First-principles data

Formula & System & Functional & Remark & Result \\
\hline
4-layer MoS$_{2}$ with AbA BaB AcA CaC stacking & stacking sequence read from the bottom up, capital letters denote anions & r2SCAN+rVV10 & not checked against measurements & E$_{b}$ per interface 22.20 meV Å⁻²; electrostatic potential difference (vacuum above minus vacuum below) -56.6 mV; out-of-plane dipole moment per unit area P_2D (positive upward) -0.501 pC/m \\
a bilayer of H-WSTe (S-W-Te from the bottom) on WSe2 sliding from AbA BcB to AbA CaC stacking & sites lettered from the bottom, anions in capitals, strained to a common lattice & r2SCAN+rVV10 & not checked against measurements & interlayer binding energy (in AbA BcB stacking) 22.10 meV/Å²; sliding barrier (out of AbA BcB stacking) 19.07 meV per unit cell; sliding barrier per area (out of AbA BcB stacking) 1.991 meV/Å²; energy barrier along the sliding pathway from the AbA CaC-stacked structure 13.03 meV per unit cell; peak interlayer shear stress (out of AbA BcB stacking) 501 MPa \\
van der Waals stack of 5 WSe$_{2}$ sheets in the order AbA, BcB, AbA, BaB, AbA & stacking sequence read from the bottom up, capital letters denote anions & r2SCAN+rVV10 & not checked against measurements & E$_{b}$ per interface 22.21 meV Å⁻²; electrostatic potential difference (vacuum above minus vacuum below) 0.7 mV; out-of-plane dipole moment per unit area P_2D (positive upward) 0.006 pC/m \\
bilayer of WSSe (Se-W-S from the bottom) on WSSe (S-W-Se from the bottom) sliding from AbA BcB to AbA CaC stacking & stacking sequence read from the bottom up, capital letters denote anions & optB86b-vdW & not checked against measurements; sensitive to the choice of valence shells & layer-layer binding energy 24.51 meV Å⁻²; sliding barrier ΔE 13.89 meV per unit cell; energy barrier per unit area for interlayer sliding 1.536 meV Å⁻²; maximum lateral force per unit area during interlayer sliding 416 MPa \\
R-type WS$_{2}$ homobilayer switching from AbA BcB to AbA CaC stacking by interlayer sliding & stacking sequence read from the bottom up, capital letters denote anions & r2SCAN+rVV10 & not checked against measurements & layer-layer binding energy 21.54 meV Å⁻²; sliding barrier ΔE 13.79 meV per unit cell; energy barrier per unit area for interlayer sliding 1.581 meV Å⁻²; maximum lateral force per unit area during interlayer sliding 436 MPa; 2D elastic stiffness c$_{11}$ (single layer) 159.1 N/m; 2D elastic stiffness c$_{12}$ (single layer) 35.3 N/m \\
5-layer stack of GaS in AbbA CaaC AbbA CaaC AbbA stacking & stacking sequence read from the bottom up, capital letters denote anions & r2SCAN+rVV10 & not checked against measurements & E$_{b}$ per interface 15.60 meV Å⁻²; electrostatic potential difference (vacuum above minus vacuum below) 0.0 mV; out-of-plane dipole moment per unit area P_2D (positive upward) 0.000 pC/m \\
5L-MoSe$_{2}$ in the AbA-BcB-AbA-BcB-AbA configuration & stacking sequence read from the bottom up, capital letters denote anions & LDA & not checked against measurements; the LDA lacks long-range dispersion & E$_{b}$ per interface 12.86 meV Å⁻² \\
a bilayer of GaSe-type In2SSe (Se-In-In-S from the bottom) on InSe sliding from AbbA BaaB to AbbA CbbC stacking & sites lettered from the bottom, anions in capitals, strained to a common lattice & rev-vdW-DF2 & not checked against measurements; sensitive to the choice of valence shells & interlayer binding energy (in AbbA CbbC stacking) 16.13 meV/Å²; sliding barrier (out of AbbA CbbC stacking) 21.54 meV per unit cell; sliding barrier per area (out of AbbA CbbC stacking) 1.559 meV/Å²; sliding barrier (out of AbbA BaaB stacking) 15.13 meV per unit cell; peak interlayer shear stress (out of AbbA CbbC stacking) 340 MPa \\
parallel bilayer of ZrSe2 sliding from AbC AbC to AbC BcA stacking & stacking sequence read from the bottom up, capital letters denote anions & LDA & not checked against measurements; rough, as the gap is nearly or fully closed; the LDA lacks long-range dispersion & interlayer binding energy (in AbC AbC stacking) 15.24 meV/Å² \\
bilayer of WSSe (Se-W-S from the bottom) on MoSSe (S-Mo-Se from the bottom) sliding from AbA BaB to AbA CbC stacking & atomic planes listed from the bottom, A/B/C for anions, layers strained to share one in-plane unit cell & optB86b-vdW & not checked against measurements; sensitive to the choice of valence shells & interlayer adhesion energy in AbA BaB stacking 25.47 meV Å⁻²; energy barrier along the sliding pathway from the AbA BaB-stacked structure 30.11 meV per unit cell; area-normalized sliding barrier from the AbA BaB state 3.335 meV Å⁻²; energy barrier to leaving the AbA CbC stacking order by sliding 1.91 meV per unit cell; peak interlayer shear stress on sliding from AbA BaB stacking 672 MPa \\
antiparallel bilayer of GaSe-type AlTe on InSe sliding from AbbA BaaB to AbbA CbbC stacking & atomic planes listed from the bottom, A/B/C for anions, layers strained to share one in-plane unit cell & rev-vdW-DF2 & not checked against measurements; sensitive to the choice of valence shells & interlayer binding energy (in AbbA CbbC stacking) 16.28 meV/Å²; sliding barrier (out of AbbA CbbC stacking) 22.10 meV per unit cell; sliding barrier per area (out of AbbA CbbC stacking) 1.547 meV/Å²; sliding barrier (out of AbbA BaaB stacking) 15.85 meV per unit cell; peak interlayer shear stress (out of AbbA CbbC stacking) 333 MPa \\
5-layer stack of BN in Ab Bc Ab Ba Ac stacking & stacking sequence read from the bottom up, capital letters denote anions & LDA & not checked against measurements; the LDA lacks long-range dispersion & E$_{b}$ per interface 10.25 meV Å⁻² \\
bilayer α-In$_{2}$Se$_{3}$ (tetrahedral sides facing each other) sliding from AcBbA BcCaB to AcBbA CaAbC stacking & with +4% biaxial strain applied, stacking notation starts at the bottom, capitals mark anions & optB86b-vdW & not checked against measurements; sensitive to the choice of valence shells & layer-layer binding energy 18.94 meV Å⁻²; maximum lateral force per unit area during interlayer sliding 383 MPa \\
stack of two antiparallel HfS$_{2}$ monolayers slipping from the AbC AcB to the AbC BaC stacking sequence & stacking sequence read from the bottom up, capital letters denote anions & rev-vdW-DF2 & not checked against measurements; sensitive to the choice of valence shells & layer-layer binding energy 17.81 meV Å⁻²; sliding barrier ΔE 11.74 meV per unit cell; energy barrier per unit area for interlayer sliding 1.036 meV Å⁻²; maximum lateral force per unit area during interlayer sliding 250 MPa \\
a parallel bilayer of SnSe2 on GaSe sliding from AbbA BcA to AbbA CaB stacking & sites lettered from the bottom, anions in capitals, strained to a common lattice & optB86b-vdW & not checked against measurements; sensitive to the choice of valence shells & interlayer binding energy (in AbbA BcA stacking) 19.42 meV/Å²; sliding barrier (out of AbbA BcA stacking) 18.17 meV per unit cell; sliding barrier per area (out of AbbA BcA stacking) 1.453 meV/Å²; sliding barrier (out of AbbA CaB stacking) 12.82 meV per unit cell; peak interlayer shear stress (out of AbbA BcA stacking) 303 MPa \\
a parallel bilayer of H-MoTe2 sliding from AbA BcB to AbA CaC stacking & at -2% biaxial strain, sites lettered from the bottom, anions in capitals & rev-vdW-DF2 & not checked against measurements; sensitive to the choice of valence shells & layer-layer binding energy 22.86 meV Å⁻²; sliding barrier ΔE 20.10 meV per unit cell; energy barrier per unit area for interlayer sliding 1.948 meV Å⁻²; maximum lateral force per unit area during interlayer sliding 496 MPa \\
monolayer SnS$_{2}$ supported by a polar CuInP$_{2}$Se$_{6}$ monolayer & (√3×√3)R30° on (1×1), polar layer strained to fit, with SnS$_{2}$ on its Cu-bearing face and its dipole pointing toward that face & optB86b-vdW & not checked against measurements & layer-layer binding energy 21.56 meV Å⁻²; vertical distance between the nearest atomic planes of adjacent layers 3.060 Å; change in electrostatic potential from the vacuum below to the vacuum above 0.049 V \\
monolayer H-MoTe2 on a polar monolayer of α-In2Se3 & 2×2 on √3×√3 cells, rotated by 30°, the polar layer strained to fit, the polar layer's dipole towards H-MoTe2, which lies on its fourfold side & r2SCAN+rVV10 & not checked against measurements & layer-layer binding energy 14.23 meV Å⁻²; vertical distance between the nearest atomic planes of adjacent layers 3.680 Å; electron transfer from the polar layer to H-MoTe2 -1.57 ×10¹² cm⁻² \\
antiparallel (AP) bilayer with PtSe$_{2}$ above ZrS$_{2}$ in the sliding transition from initial AbC AcB to final AbC BaC stacking & atomic planes listed from the bottom, A/B/C for anions, layers strained to share one in-plane unit cell & LDA & not checked against measurements; the LDA lacks long-range dispersion & interlayer binding energy (in AbC AcB stacking) 12.86 meV/Å² \\
van der Waals heterostructure of monolayer InSe on polar monolayer Al$_{2}$Te$_{3}$ (α-In$_{2}$Se$_{3}$ structure) & 1x1 on 1x1, misfit strain in the polar layer, its P away from InSe, 6-coordinate side at the interface & rev-vdW-DF2 & not checked against measurements & layer-layer binding energy 17.07 meV Å⁻²; vertical distance between the nearest atomic planes of adjacent layers 3.160 Å; change in electrostatic potential from the vacuum below to the vacuum above -1.361 V \\
monolayer GaSe-type GaTe on a polar monolayer of α-In2Se3 & 1×1 on 1×1 cells, the polar layer strained to fit, the polar layer's dipole away from GaSe-type GaTe, which lies on its sixfold side & optB86b-vdW & not checked against measurements & layer-layer binding energy 21.43 meV Å⁻²; vertical distance between the nearest atomic planes of adjacent layers 3.010 Å; change in electrostatic potential from the vacuum below to the vacuum above -0.706 V \\
bilayer of GaSe-type Ga2SSe (Se-Ga-Ga-S from the bottom) on H-MoTe2 sliding from AbA BccB to AbA CaaC stacking & atomic planes listed from the bottom, A/B/C for anions, layers strained to share one in-plane unit cell & optB86b-vdW & not checked against measurements; sensitive to the choice of valence shells & interlayer binding energy (in AbA BccB stacking) 21.82 meV/Å²; sliding barrier (out of AbA BccB stacking) 19.74 meV per unit cell; sliding barrier per area (out of AbA BccB stacking) 1.762 meV/Å²; sliding barrier (out of AbA CaaC stacking) 11.25 meV per unit cell; peak interlayer shear stress (out of AbA BccB stacking) 397 MPa \\
stack of two antiparallel HfSe$_{2}$ monolayers slipping from the AbC AcB to the AbC BaC stacking sequence & stacking sequence read from the bottom up, capital letters denote anions & LDA & not checked against measurements; the LDA lacks long-range dispersion & layer-layer binding energy 11.67 meV Å⁻² \\
a parallel bilayer of InSe sliding from AbbA BccB to AbbA CaaC stacking & at +1% biaxial strain, sites lettered from the bottom, anions in capitals & LDA & not checked against measurements; the LDA lacks long-range dispersion & layer-layer binding energy 10.55 meV Å⁻² \\